Calculated properties

compound, symmetry, method, magnetic moment [μB per atom]
Bi2CrHf6, P-62m, DFT-r2SCAN, 0.3
ScCu2GdO2Se2, P4mm, DFT-r2SCAN, 0.0
ReK2Cl5F, I4mm, r²SCAN+rVV10, 0.0
BaAgW2O8, P-1, DFT-r2SCAN, 0.0
WBi2YO8, Cmmm, DFT-r2SCAN, 0.0
IrAgF5, C2/c, DFT-r2SCAN, 0.0
Eu5B3O9Cl, C2221, DFT-r2SCAN, 1.9
Rh12FeCr3, P4/mmm, DFT-r2SCAN, 0.1
Fe8RhS8, Fmmm, DFT-r2SCAN, 0.0
Bi-2234 (Cu4Bi2Ca3Sr2O12), -, DFT-r2SCAN, 0.0
Cr2CaAs2, I4/mmm, DFT-r2SCAN, 0.0
NpCrSr2O6, P-1, r²SCAN+U, 0.0